With r2SCAN+rVV10, we obtain for Li3Tl2I5 [C2/m] a m*_DOS (electrons) of 0.94 m_0, a 300 K effective density of conduction-band states NC of 2.3e+19 per cm³, an E_CB2 − E_CB1 of 0.51 eV, a mh* of 0.73 m_0, a density-of-states mass md* for holes of 0.69 m_0 and an effective valence band density of states (300 K) of 1.4e+19 per cm³.

With DFT (r2SCAN), we obtain for HfNb2Zn [P4/mmm] a 450 nm reflectance of 57 %, a 550 nm reflectance of 57 %, a 633 nm reflectance of 60 % and a 650 nm reflectance of 60 %.